According to GGA-PBEsol, La-doped t-HfO2 (P42/nmc) with 6.25% cation substitution, 1.56% charge-compensating and 1.56% uncompensated O vacancies per O site (stress-free, one quasi-random Hf30La2O62 cell) (remark: the same calculation in r2SCAN+rVV10 missed its lab check; the tetragonal cell is distorted, and is tetragonal only on average) has an energy relative to the polar Pca21 phase of 26.1 meV per formula unit.

According to HSE06 on r²SCAN+rVV10 geometries, antipolar o-HfO2 (Pbca) with 3.12% of cation sites occupied by Ca and 6.25% by Nb (stress-free, one quasi-random Hf29Nb2CaO64 cell) (remark: not checked against measurements) has an energy relative to the polar Pca21 phase of -13.3 meV per formula unit.